Simulation summary

With ωB97M-V//r2SCAN+rVV10, we obtain for the reaction O-SiMe3* + AlMe2(OiPr) → O-AlMe(OiPr)* + SiMe4 (inhibitor's displacement; following O-H* + SiMe3(NMe2) → O-SiMe3* + HNMe2; the grafted Si is bonded to one O of the surface) on silanol-terminated SiO₂(101) in the α-cristobalite structure, αOH = 4.9 OH/nm² (single silanols only) (1.63 nm² surface cell) (remark: not checked against measurements; a higher saddle may lie on the way) a transition-state energy relative to the adsorbed state of 1.93 eV, a transition-state energy relative to the separated reactants of 0.38 eV and a reverse activation energy from the adsorbed products of 2.12 eV.

With rev-vdW-DF2//r2SCAN+rVV10, we obtain for the etch step *RuO2 + *O → RuO3(g) (the Ru is an adatom, and takes O from the terrace) on Ru(0001) with a terrace O coverage of 1.0 nm⁻² (1.01 nm² surface cell) (remark: not checked against measurements; a higher saddle may lie on the way; its electronic state is in doubt) a barrier height of 1.12 eV, a reverse activation energy from the adsorbed products of 0.02 eV and an overall energy barrier, desorption included (largest energy rise from any state to any later state) of 5.48 eV.

Calculations on the etch step *GaF + HF(g) → *GaF-F + H (on 1 N) (HF splitting its H-F bond) on GaN(0001), with three F for every four top Ga atoms (initial first coordination shell of one N: four Ga neighbors at 1.95, 1.95, 1.95, 1.97 Å, in-plane cell area 1.05 nm²) with RPBE//r2SCAN+rVV10 (remark: not checked against measurements; a higher saddle may lie on the way; a lower path may exist; the polar slab has an unscreened field; the saddle covers only a later part of the step) yield a ΔE‡ relative to the adsorbed state of 1.40 eV and a transition-state energy relative to the separated reactants of 0.96 eV.

Calculations on the etch step F2(g) → F (on a further Ge) + F (on a further Si), with the surface's Ge-Si parted (the first reaction of F2 near the Si-Ge back bond of (*Ge)SiF3; once the site has reacted with 2 F2) on Si₀.₅Ge₀.₅(100)-(2×1) surface, each dimer atom capped by one F (at a site where one Ge atom starts bonded to Si at 2.36, Ge at 2.43, Ge at 2.44, Ge at 2.45 Å, 1.22 nm² cell) with r2SCAN+rVV10 (remark: this method missed its lab check on barriers; another bond may react more easily; one random arrangement of the alloy; the saddle may be that of another motion) yield a ΔE‡ relative to the adsorbed state of 0.06 eV, a transition-state energy relative to the separated reactants of -0.10 eV, a reverse barrier of 7.57 eV and an overall energy barrier (largest energy rise from any state to any later state) of 0.06 eV.

Calculations on the reaction [C2H3O2]* + Hf(NO3)4 → NO3* + [C2H3O2]Hf(NO3)3* at a full inhibitor layer of acetic acid (bound by AcOH → C2H3O2* + ½ H2; 7.4 per nm²) on bare W(110) surface (1.48 nm² supercell) with rev-vdW-DF2//r2SCAN+rVV10 (remark: not checked against measurements; from a constrained structure, not a true saddle; its electronic state is in doubt; the adsorbed precursor is ionized, so this holds only at about one per cell) yield a ΔE‡ (from the adsorbed state) of 4.69 eV.

With HSE06-D3(BJ)//r2SCAN+rVV10 with a CCSD(T) cluster correction, we obtain for the reaction SnH4(g) → SnH3* + H* (dissociative adsorption) at the two atoms of one dimer (bare Si and bare Si) on otherwise hydrogen-terminated Si(001) 2x1 surface (2.36 nm² surface cell) (remark: r2SCAN+rVV10 missed its lab check on barriers; a lower path may exist) a transition-state energy relative to the adsorbed state of 0.02 eV, a transition-state energy relative to the separated reactants of -0.50 eV and a reverse barrier of 2.26 eV.

With ωB97M-V//r2SCAN+rVV10, we obtain for the reaction O-H* + SiCl4 → O-SiCl3* + HCl (first ligand exchange) on hydroxylated monoclinic HfO₂(1̄11) with 2.3×10¹⁴ cm⁻² terminal and 2.3×10¹⁴ cm⁻² bridging OH groups (1.31 nm² surface cell) (remark: r2SCAN+rVV10 missed its lab check on barriers; a higher saddle may lie on the way; no saddle was found) an activation energy relative to the initial point of the path of 1.48 eV.

Calculations on the reaction [C4H9S]* + Mo(PhEt)2 → [C4H9S]Mo(PhEt)* + PhEt (Mo(PhEt)2 = bis(ethylbenzene)molybdenum) at a full inhibitor layer of butanethiol (bound by BuSH → C4H9S* + ½ H2; 5.9 per nm²) on bare Mo(110) surface (1.54 nm² supercell) with optB88-vdW//r2SCAN+rVV10 (remark: not checked against measurements; from a constrained structure, not a true saddle; its electronic state is in doubt) yield a ΔE‡ (from the adsorbed state) of 8.16 eV.

With RPBE//r2SCAN+rVV10, we obtain for the reaction C (adatom) + Ge (top layer) → C (top layer) + Ge (adatom) (an adatom's exchange into the top layer) on otherwise bare Si(001)-2×1 surface with a full top layer of Ge atoms (2.36 nm² surface cell) (remark: not checked against measurements) a forward activation energy of 0.83 eV and a reverse barrier of 2.02 eV.

Calculations on the reaction [C5H8O2]H* + RuO4 → [C5H8O2]ORuO2(OH)* at a full inhibitor layer of pivalic acid (bound by tBuCOOH → C5H9O2* + ½ H2; 3.9 per nm²) on clean (100)-oriented TiN surface (1.78 nm² supercell) with optB88-vdW//r2SCAN+rVV10 (remark: not checked against measurements; an unconfirmed saddle; its electronic state is in doubt; the adsorbed precursor is ionized, so this holds only at about one per cell; the reference layer relaxed to a lower form) yield a ΔE‡ (from the adsorbed state) of 1.54 eV.

Calculations on the reaction Mo(NtBu)2(NMe2)* + H2 → MoH(NtBu)(NHtBu)(NMe2)* on amorphous Si3N4 with 4.3 NH2 and 4.3 NH per nm², carrying the product of N-H* + Mo(NtBu)2(NMe2)2 → N-Mo(NtBu)2(NMe2)* + HNMe2 (2.33 nm² supercell) with r2SCAN+rVV10 (remark: not checked against measurements; its edge-sharing tetrahedra may be unusually reactive; one patch of a glass that a learned potential made; the slab has a lower form) yield a ΔE‡ (from the adsorbed state) of 1.23 eV, a transition-state energy relative to the separated reactants of 1.13 eV and a reaction energy from the separated reactants to the adsorbed products of 0.21 eV.

Calculations on the reaction Ru(chd)(CO)3 → Ru(chd)(CO)2* + CO (neutral ligand's displacement; chd = 1,3-cyclohexadiene) on hydroxylated α-Al2O3(0001), with 15.3 bridging OH per nm² (1.37 nm² cell) with r2SCAN+rVV10 (remark: not checked against measurements; a higher saddle may lie on the way; a lower path may exist; the saddle may be that of another motion) yield a transition-state energy relative to the adsorbed state of 1.96 eV, a transition-state energy relative to the separated reactants of 1.19 eV, a reverse activation energy from the adsorbed products of 0.18 eV and an overall activation energy, largest rise from any state to a later one, with desorption included of 2.03 eV.

Calculations on the reaction Mg(C5H5)2(g) + H* → MgC5H5* + C5H6(g) (exchange with a surface group; the molecule's C atom bonds to the surface group's H atom, and the rest of the molecule stays on the surface) at a surface Al atom on H/AlN(0001) (0.75 ML H coverage, 1.00 nm² surface cell) with rev-vdW-DF2//r2SCAN+rVV10 (remark: not checked against measurements) yield a barrier height with respect to an intermediate of 2.01 eV and a transition-state energy relative to the separated reactants of -0.17 eV.

Calculations on the reaction BuSH → SBu* + H* (by S-H scission; BuSH = butanethiol) on bare Co(0001) (0.84 nm² cell) with RPBE//r2SCAN+rVV10 (remark: r2SCAN+rVV10 missed its lab check on barriers) yield a ΔE‡ (from the adsorbed state) of 0.26 eV and a transition-state energy relative to the separated reactants of 0.08 eV.

Calculations on the etch step (*NH)(*O)SiF2 + HF(g) + H2O(g) → (*O)SiF3···*NH2 + H2O(g) (HF adding across the Si-N back bond, with H2O as the proton's relay; once the site has reacted with 1 HF) on amorphous Si₂N₂O with 1.7 × 10¹⁴ NH₂/cm², 3.4 × 10¹⁴ OH/cm² and 3.4 × 10¹⁴ NH/cm² (Si–F = 1.58/1.60 Å, Si–O = 1.62 Å and Si–N = 1.68 Å at the reacting Si before the step, 1.18 nm² supercell) with HSE06-D3(BJ)//r2SCAN+rVV10 (remark: r2SCAN+rVV10 missed its lab check on barriers; a lower path may exist; its edge-sharing tetrahedra may be unusually reactive; one patch of a glass that a learned potential made; one site of one small amorphous model; the surface is metastable, as it has a lower form) yield an intrinsic activation barrier (referenced to the adsorbed reactants) of 1.42 eV and a transition-state energy relative to the separated reactants of 0.19 eV.

With rev-vdW-DF2//r2SCAN+rVV10, we obtain for the reaction C6H13S* → C6H13* + S* at a full inhibitor layer of hexanethiol (bound by HexSH → C6H13S* + ½ H2; 6.1 per nm²) on bare Cu(111) surface (1.48 nm² supercell) (remark: r2SCAN+rVV10 missed its lab check on layers' densities and losses) a barrier height of 1.43 eV.

With ωB97M-V//r2SCAN+rVV10, we obtain for the reaction H* + H* → H2(g) (recombinative desorption) at two bonded surface atoms (Ga-H and P-H) on otherwise uncovered (110) surface of In₀.₅Ga₀.₅P (1.36 nm² surface cell) (remark: r2SCAN+rVV10 missed its lab check on barriers; a higher saddle may lie on the way; one random arrangement of the alloy) a forward activation energy of 1.87 eV and a reverse activation energy from the adsorbed products of 1.56 eV.

With r2SCAN+rVV10, we obtain for the reaction Mg(C5H5)2(g) + H* → MgC5H5* + C5H6(g) (exchange with a surface group; the molecule's C atom bonds to the surface group's H atom, and the rest of the molecule stays on the surface) at a surface P atom on H-terminated GaP(001)-(2×2) (one H per dimer, 1.18 nm² cell) (remark: not checked against measurements) a transition-state energy relative to the adsorbed state of 1.05 eV, a transition-state energy relative to the separated reactants of 0.33 eV, a reverse activation energy from the adsorbed products of 0.59 eV and an overall activation energy, largest rise from any state to a later one, with desorption included of 1.05 eV.

With r2SCAN+rVV10, we obtain for the reaction AcOH → OAc* + H* (by O-H scission; AcOH = acetic acid) on Cu2O(100) with 5.6 bridging OH per nm² (a model of copper's native oxide) (1.43 nm² cell) (remark: this method missed its lab check on barriers) a ΔE‡ (from the adsorbed state) of 0.49 eV and a transition-state energy relative to the separated reactants of -0.46 eV.

With RPBE//r2SCAN+rVV10, we obtain for the reaction SiH2Cl2(g) → SiHCl2* + H* (dissociative adsorption) at the two atoms of one dimer (bare Si and bare Si) on clean Si(001)-2×1 with a single P atom immediately beneath the site (2.36 nm² surface cell) (remark: r2SCAN+rVV10 missed its lab check on barriers) a transition-state energy relative to the adsorbed state of 0.29 eV, a transition-state energy relative to the separated reactants of 0.48 eV, a reverse barrier of 2.11 eV and an overall activation energy, largest rise from any state to a later one of 0.48 eV.

Calculations on the reaction O-H* + MoO2(acac)2 → O-MoO(OH)(acac)2* (MoO2(acac)2 = bis(acetylacetonato)dioxomolybdenum) on amorphous Ta2O5 with 4.7 OH per nm² (1.27 nm² cell) with HSE06-D3(BJ)//r2SCAN+rVV10 (remark: r2SCAN+rVV10 missed its lab check on barriers; one patch of a glass that a learned potential made; the slab has a lower form) yield a ΔE‡ (from the adsorbed state) of 1.27 eV and a transition-state energy relative to the separated reactants of -0.83 eV.

Calculations on the reaction Mo(MeCp)(CO)2(NO) → Mo(CO)2(NO)* + MeCp* (Mo(MeCp)(CO)2(NO) = dicarbonyl(methylcyclopentadienyl)(nitrosyl)molybdenum) on amorphous TiO₂ with 4.1×10¹⁴ OH/cm² (1.46 nm² supercell) with optB88-vdW//r2SCAN+rVV10 (remark: r2SCAN+rVV10 missed its lab check on barriers; a lower path may exist; one patch of a glass that a learned potential made; the saddle may be that of another motion) yield a ΔE‡ (from the adsorbed state) of 1.84 eV and a transition-state energy relative to the separated reactants of 0.72 eV.

With r2SCAN+rVV10, we obtain for the reaction SiH2Cl2(g) → SiHCl2* + H* (dissociative adsorption) at the two atoms of one dimer (bare Ge and bare Ge) on clean Ge(001)-2×1 at an in-plane strain of +1.5% (2.64 nm² surface cell) (remark: this method missed its lab check on barriers) a transition-state energy relative to the adsorbed state of 0.44 eV, a transition-state energy relative to the separated reactants of 0.01 eV, a reverse barrier of 1.71 eV and an overall activation energy, largest rise from any state to a later one of 0.44 eV.

With r2SCAN+rVV10, we obtain for the reaction H(g) + F* → HF(g) (abstraction by a radical) at a surface C atom on otherwise H-capped (0001̄) surface of the 4H polytype of SiC (with H bonded to a neighboring C, cell area 0.98 nm²) (remark: this method missed its lab check on barriers) a transition-state energy above the adsorbed reactants of 0.45 eV, a transition-state energy relative to the separated reactants of 0.38 eV, a reverse activation energy relative to the adsorbed products of 2.48 eV and an overall activation energy (maximum energy increase from any state to any later state, including desorption) of 0.46 eV.

Calculations on the reaction P (adatom) + As (top layer) → P (top layer) + As (adatom) (an adatom's exchange into the top layer) on clean GaAs(110) (1.35 nm² cell) with HSE06-D3(BJ)//r2SCAN+rVV10 (remark: not checked against measurements; a lower path may exist) yield a forward activation energy of 0.63 eV and a reverse barrier of 0.68 eV.